crystal & case & functional & remark & result \\
\hline
N-terminated rock-salt TaN(111) / C54 TiSi2(001) junction & listed from the bottom up, matched at 7:3 surface cells, strained by up to 0.3%, each crystal's close-packed rows turned from the last one's by 18°, with a the shortest axis and c the longest & r2SCAN + Landauer transport & this method missed its lab check on sharp joins of pure metals; an idealized interface & specific resistance 3.49 fΩ m²; average reflection probability for electrons incident from the lower TaN 87.4 %; R̄ for electrons incident from the upper TiSi$_2$ 60.7 %; Landauer–Büttiker conductance per unit area 0.2125 ×10¹⁵ S/m² \\
fcc Rh(111) / Pd3Si-terminated Fe2P-type Pd2Si(0001) junction & listed from the bottom up, matched at 16:3 surface cells, strained by up to 2.1%, each crystal's close-packed rows turned from the last one's by 21° & r2SCAN + Landauer transport & this method missed its lab check on sharp joins of pure metals; an idealized interface; may not be converged; it has moments that may be an artifact; a lower structure may exist & specific resistance 2.53 fΩ m²; mean reflection coefficient for electrons arriving from the bottom Rh layer 87.9 %; R̄ for electrons incident from the upper Pd$_2$Si 45.1 %; Landauer–Büttiker conductance per unit area 0.2626 ×10¹⁵ S/m² \\
fcc Cu(111) / Y-terminated C15 Al2Y(111) junction & listed from the bottom up, matched at 19:4 surface cells, strained by up to 0.4%, each crystal's close-packed rows turned from the last one's by 23° & LAK + Landauer transport & the same calculation in r2SCAN missed its lab check on sharp joins of pure metals; an idealized interface & specific resistance 1.85 fΩ m²; mean reflection coefficient for electrons arriving from the bottom Cu layer 74.4 %; R̄ for electrons incident from the upper Al$_2$Y 30.8 %; Landauer–Büttiker conductance per unit area 0.2850 ×10¹⁵ S/m² \\
bcc Mo(110) / 7.1 C atoms per nm² / bcc W(110) junction & listed from the bottom up, strained by up to 0.3%, close-packed rows parallel & PBEsol + spin-orbit coupling + Landauer transport & the same calculation in r2SCAN missed its lab check on sharp joins of pure metals; an idealized interface; a lower structure may exist & specific resistance 1.06 fΩ m²; mean reflection coefficient for electrons arriving from the bottom Mo layer 60.3 %; electron reflection coefficient R (mean), top W side incidence 38.2 %; Landauer–Büttiker conductance per unit area 0.4655 ×10¹⁵ S/m² \\
melt-quenched TaN film of about 15 Å thickness between two fcc Cu(111) crystals & the lowest in energy of 3 small samples, listed from the bottom up, close-packed rows parallel, the two leads aligned & LAK + Landauer transport & the same calculation in r2SCAN missed its lab check on sharp joins of pure metals; a learned potential made the glass & specific resistance 6.71 fΩ m²; mean reflection coefficient for electrons 88.2 %; Landauer–Büttiker conductance per unit area 0.1314 ×10¹⁵ S/m² \\
Σ21 (541)[-111] symmetric tilt grain boundary in CsCl-type RhAl & - & LAK + Landauer transport & the same calculation in r2SCAN missed its lab check on pure metals' clean boundaries & specific resistance 3.99 fΩ m²; mean reflection coefficient for electrons 61.8 %; Landauer–Büttiker conductance per unit area 0.1547 ×10¹⁵ S/m² \\
Σ17 (223)[1-10] symmetric tilt grain boundary in bcc Ta & - & r2SCAN + Landauer transport & this method missed its lab check; may depend on the cell's size; may not be converged & specific resistance 0.601 fΩ m²; mean reflection coefficient for electrons 50.8 %; Landauer–Büttiker conductance per unit area 0.8461 ×10¹⁵ S/m² \\
Si-terminated fluorite CoSi2(111) / about 5 Å of melt-quenched TaN / Si-terminated fluorite CoSi2(111) junction & mean of 3 small samples, listed from the bottom up, close-packed rows parallel, the two leads aligned & r2SCAN + Landauer transport & this method missed its lab check on sharp joins of pure metals; a learned potential made the glass; the film has reacted with the leads & specific resistance 3.81 fΩ m² \\
CsCl-type RuAl(110) / about 10 Å of melt-quenched TiN / CsCl-type RuAl(110) junction & mean of 3 small samples, listed from the bottom up, close-packed rows parallel & r2SCAN + Landauer transport & this method missed its lab check on sharp joins of pure metals; a learned potential made the glass & specific resistance 6.06 fΩ m² \\
fcc Cu(111) / Lu-terminated C15 Al2Lu(111) junction & listed from the bottom up, matched at 13:3 surface cells, strained by up to 1.7%, each crystal's close-packed rows turned from the last one's by 16° & PBEsol + Landauer transport & the same calculation in r2SCAN missed its lab check on sharp joins of pure metals; an idealized interface & specific resistance 1.32 fΩ m²; mean reflection coefficient for electrons arriving from the bottom Cu layer 66.6 %; R̄ for electrons incident from the upper Al$_2$Lu 31.1 %; Landauer–Büttiker conductance per unit area 0.3701 ×10¹⁵ S/m² \\
hcp Ru(0001) / about 10 Å of melt-quenched Ta / hcp Ru(0001) junction & mean of 3 small samples, listed from the bottom up, close-packed rows parallel & r2SCAN + Landauer transport & this method missed its lab check on sharp joins of pure metals; a learned potential made the glass & specific resistance 2.14 fΩ m² \\
fcc Cu(111) / 7 atomic planes of Ta-terminated rock-salt TaN(111) / 3 atomic planes of bcc Ta(110) / fcc Cu(111) junction & listed from the bottom up, matched at 19:13:14:19 surface cells, strained by up to 3.9%, each crystal's close-packed rows turned from the last one's by 10° then 16° then 7°, the two leads aligned & PBEsol + Landauer transport & the same calculation in r2SCAN missed its lab check on sharp joins of pure metals; an idealized interface & specific resistance 3.19 fΩ m²; mean reflection coefficient for electrons 78.0 %; Landauer–Büttiker conductance per unit area 0.2447 ×10¹⁵ S/m² \\